Calculated properties

- InGaZnO4 (amorphous), O atom (bonded to 1 In, 1 Ga and 2 Zn; 3.46 Å from the defect) at an O vacancy (charge 0; the missing O was bonded to 2 In, 1 Ga and 1 Zn; nearest metals Ga at 1.4 Å, In at 2.0 Å, Zn at 2.5 Å, In at 2.7 Å and Zn at 3.2 Å): HSE06 on r2SCAN geometries (remark: such values missed their lab check; a learned potential made the glass) ¹⁷O C_Q 3.30 MHz